- Mg2Hg2TeSe3 [Cm]: r2SCANh (remark: doubtful: it includes the strain energy of another functional's geometry) enthalpy of mixing ΔH_mix from the Cm end members MgHgSe2 and MgHgTe2 11.60 meV atom⁻¹